DFT-LDA gives In₆AsSb₅ [P3m1] a heat of formation of -0.09 eV atom⁻¹.